First-principles data

formula, system, method, remark, thermochemical threshold energy at 0 K [eV]
gas-phase ion-pair formation e⁻ + Ge(OH)(hfac) → Ge(hfac)⁺ + OH⁻ + e⁻, hfac: hexafluoroacetylacetonato, PBE0-D3(BJ)//ωB97X-D3(BJ), not checked against measurements, 9.22
the gas-phase dissociative ionization e⁻ + ZrCl(NH2)2 → ZrCl(NH2)⁺ + NH2 + 2 e⁻, -, ωB97M-V//ωB97X-D3(BJ), not checked against measurements, 11.09
gas-phase dissociative electron attachment e⁻ + MoMeCl2 → MoCl2⁻ + CH3, -, CCSD(T)//ωB97X-D3(BJ), not checked against measurements, 0.01
the gas-phase dissociative electron attachment e⁻ + ZnH(OiPr) → ZnH + OiPr⁻, -, CCSD(T)//ωB97X-D3(BJ), not checked against measurements, 2.23
gas-phase dissociative ionization e⁻ + RuCp(allyl)(CO) → RuCp(allyl) + CO⁺ + 2 e⁻, -, r2SCAN-D4//ωB97X-D3(BJ), not checked against measurements, 16.22
gas-phase dissociative electron attachment e⁻ + NbEtF4 → NbEtF3⁻ + F, -, r2SCAN-D4//ωB97X-D3(BJ), not checked against measurements; a ground state's spin is unsure, 4.78
gas-phase dissociative electron attachment e⁻ + Zn(OMe) → Zn + OCH3⁻, -, r2SCAN-D4//ωB97X-D3(BJ), not checked against measurements, -0.17
RuCl⁻ formation by electron attachment to gas-phase RuCl₂ with loss of a neutral chlorine atom, -, ωB97M-V//ωB97X-D3(BJ), not checked against measurements, 2.57
the gas-phase dissociative electron attachment e⁻ + MnOF → MnF⁻ + O, -, CCSD(T)//ωB97X-D3(BJ), not checked against measurements, 2.75
the gas-phase dissociative electron attachment e⁻ + H2CN → HCN + H⁻, parent molecule: methaniminyl radical, CCSD(T)//ωB97X-D3(BJ), not checked against measurements, 0.35
gas-phase dissociative ionization e⁻ + Ru(CO)3(CNMe) → Ru(CO)3⁺ + CNMe + 2 e⁻, CNMe: methyl isocyanide, r2SCAN-D4//ωB97X-D3(BJ), not checked against measurements, 9.83
gas-phase S⁺ formation via e⁻ + PdS → Pd + S⁺ + 2e⁻, -, B2GP-PLYP-D3(BJ)//ωB97X-D3(BJ), not checked against measurements, 12.99
gas-phase dissociative ionization e⁻ + Si(OMe)3(O2CH) → Si(OMe)2(O2CH) + OCH3⁺ (rearranged) + 2 e⁻, -, ωB97M-V//ωB97X-D3(BJ), not checked against measurements, 12.16
dipolar dissociation (DD) channel e⁻ + FeH(CO)₃ → H⁻ + [Fe(CO)₃]⁺ + e⁻ (gas phase), -, PBE0-D3(BJ)//ωB97X-D3(BJ), not checked against measurements, 8.98
gas-phase dissociative ionization e⁻ + LaH(OMe)2 → La(OMe)2⁺ + H + 2 e⁻, -, r2SCAN-D4//ωB97X-D3(BJ), not checked against measurements, 7.45
gas-phase dissociative electron attachment e⁻ + HfF4(PMe3) → HfF4⁻ + PMe3, -, r2SCAN-D4//ωB97X-D3(BJ), not checked against measurements, 0.50